## delta′-Ti2N, uniaxially strained by +2.4% along [001]
DFT (r2SCAN) results
mean strain normal to the load axis: -0.387 %

## Al4Si3GeO14 (R-3m)
DFT (r2SCAN) results
strong-absorption onset (α = 10 μm⁻¹): 4.946 eV
spectral reflectance at 589 nm: 9.048 %
refractive index n (λ = 589 nm): 1.860
extinction coefficient k at 589 nm: 0.000
refractive index n (λ = 193 nm): 1.971
extinction coefficient k at 193 nm: 0.133

## Au3PSe4 (Pmn2_1)
DFT-PBEsol results
remark: doubtful
v_L (polycrystal): 2.753 km/s
isotropic aggregate V_S: 1.118 km/s
θ_D^el: 131.9 K

## rubidium copper vanadium chloride Rb2CuVCl6 (P-3m1)
DFT (r2SCAN) results
mean atomic volume: 25.1 A^3/atom